Calculated properties

| Crystal | Space group | Method | Result |
|---|---|---|---|
| Ba$_6$Ge$_2$NF | P2$_1$/c, #14 | r2SCAN+rVV10 | nearest neighbours (Ba–N) 2.69 Å; nearest neighbours (Ba–F) 2.85 Å; nearest neighbours (Ba–Ge) 3.31 Å |
| Mg$_3$Mo$_2$O$_8$(OH)$_2$ | P2$_1$/c, #14 | r²SCAN | nearest neighbours (O–H) 0.96 Å; nearest neighbours (Mo–O) 1.74 Å; nearest neighbours (Mg–O) 2.00 Å |
| KPuVCl$_6$ | P$\bar{3}$1c, #163 | r2SCAN+U | nearest neighbours (V–Cl) 2.51 Å; nearest neighbours (Pu–Cl) 2.74 Å; nearest neighbours (K–Cl) 3.14 Å |
| K$_2$Sn$_2$S$_3$ | I2$_1$3, #199 | r2SCAN+rVV10 | nearest neighbours (Sn–S) 2.56 Å; nearest neighbours (K–S) 3.11 Å |